Calculated properties

Calculations on P_S-V_Mo in 2H-molybdenum disulfide (space group No. 194) (2H polytype, at the measured lattice, charge -3, atom: P with 3 S at 2.08 to 2.60 Å and 2 Mo at 2.47 Å, part of the defect) with HSE06 ΔSCF on r2SCAN geometries (remark: such values missed their lab check, which had only other elements; an unsure alignment) yield a core-level P 2p binding-energy shift (relative to P on S's site at charge -1) of 0.61 eV.